First-principles data

DFT-PBEsol run on Sr₅Ag₃ intermetallic (No. 69) finished: electronic DOS in a window of about ±0.4 eV centered on the Fermi energy = 0.694 states/eV per atom
r²SCAN+rVV10 run on RuI3 (P-31m), neutral I vacancy, 24-atom cell, I-rich (remark: doubtful: it includes the strain energy of another functional's geometry) finished: formation energy = 2.34 eV
optB88-vdW run on Hf3C2Sb (P63/mmc), neutral C interstitial, 36-atom cell finished: electronic DOS in a window of about ±0.4 eV centered on the Fermi energy = 0.308 states/eV per atom
AM05 run on Ba₂Ag intermetallic, (100) thin film, approximately 12 Å thick, with Zn on the outermost Ag sites finished: calculated energy band gap = 0.00 eV
SOGGA run on CoNi₂Zn intermetallic (No. 139), (100) facet, d_slab = 3.5 Å finished: electronic DOS in a window of about ±0.2 eV centered on the Fermi energy = 1.503 states/eV per atom, DOS spin polarization near EF = -72.48 %, highest spin magnetic moment among all atomic sites = 1.785 Bohr magnetons
DFT-r2SCAN run on alpha-Sr₂VO₄, point defect Ta_{V}, on 1 of 5 sublattice sites (remark: doubtful: the average over energy may be far from the value at the Fermi level itself, and can even change the other way) finished: electronic DOS in a window of about ±0.4 eV centered on the Fermi energy = 0.146 states/eV per atom
DFT-HSE06 run on Fe₁₃Co₂Pt intermetallic (No. 123) (remark: doubtful: it includes the strain energy of another functional's geometry) finished: E_form = -0.20 eV atom⁻¹
DFT-r2SCAN run on stannite Cu₂HgSnTe₄, point defect Ge_{Te}, on 1 of 16 sublattice sites (remark: doubtful: the k-mesh, or the interpolation on it, may be too coarse) finished: lattice parameter a = 6.205 Å, cell parameter along the c axis = 12.39 Å
DFT-r2SCAN run on PbF₃ (lead fluoride) (No. 225), (001) facet, d_slab = 9.0 Å finished: surface energy σ = 0.17 J/m^2
MS-PBEl run on Rb₂PdSSe (No. 36), (100) facet, d_slab = 7.4 Å finished: calculated energy band gap = 0.95 eV
DFT-PBEsol run on Mg6S5Se (C2/m), P substituting for S (site 2 of 3), 1 in 20 (remark: doubtful: the moment doesn't fit the electron count, so bands are partly filled on this k-mesh) finished: calculated widest DOS gap near the Fermi level EF = 1.925 eV, calculated E_LUMO − E_HOMO = 0.000 eV
Hartree-Fock run on LaTaO4 (Cmc21), Pd substituting for Ta, 25% Pd (remark: doubtful: the cells may be in different spin or electronic states, so their differences needn't come from the stated change) finished: highest spin magnetic moment among all atomic sites = 1.008 Bohr magnetons
DFT-PBEsol run on RuCoNi intermetallic (No. 107), (110) facet, d_slab = 10.8 Å finished: electronic DOS in a window of about ±0.2 eV centered on the Fermi energy = 1.546 states/eV per atom, DOS spin polarization near EF = -11.97 %, highest spin magnetic moment among all atomic sites = 1.519 Bohr magnetons
OFR2 run on ScIrCoB₂ (scandium iridium cobalt boride) (No. 119), point defect V_{Sc}[0], 25-atom supercell, elemental reference states (remark: doubtful: it includes the strain energy of another functional's geometry) finished: formation energy = 4.32 eV
DFT-PBEsol run on CsZnInCl₆ (cesium zinc indium chloride) (No. 149), (112̄0) facet, d_slab = 12.9 Å finished: surface energy σ = 0.10 J/m^2
SevenNet-l3i5 (machine-learned potential) run on InGaAlP₃ (indium gallium aluminum phosphide) (No. 36), (110) facet, d_slab = 7.7 Å finished: surface energy σ = 0.65 J/m^2